Simulation summary

Q: What does r2SCAN+rVV10 give for CoCp(CO)2 adsorbed on Si0.5Ge0.5(100)-(2×1), with one Cl on each dimer atom (molecularly adsorbed at 0.82 per nm²) (remark: one random arrangement of the alloy)?
A: The shortest nonbonded Co···Cl distance between adsorbate Co and surface Cl is 3.53 Å.

Task: estimate the r2SCAN+rVV10 result for CoCp(CO)2 adsorbed on Si(100)-(2×1), with one Cl on each dimer atom (coverage 0.85 per nm², intact).
Answer: shortest nonbonded Co···Cl distance between adsorbate Co and surface Cl 3.71 Å and largest change in Co-C bond length on adsorption 0.013 Å